DFT results

| compound | method | remark | free energy of adsorption with harmonic vibrational contributions at 200 °C and 10 Pa [eV] | free energy of adsorption with harmonic vibrational contributions at 300 °C and 10 Pa [eV] | free energy of adsorption with harmonic vibrational contributions at 400 °C and 10 Pa [eV] |
|---|---|---|---|---|---|
| adsorbed AlCl3 on Mo(111) | rev-vdW-DF2 | this method missed its lab check on binding energies | -2.63 | -2.37 | -2.12 |